Computed values

Rh_i diffusion along the Σ3 (112)[1-10] symmetric tilt boundary in RhAl (CsCl type) / r2SCAN (remark: not checked against measurements) / segregation energy from the same defect in bulk RhAl (negative if bound) -2.41 eV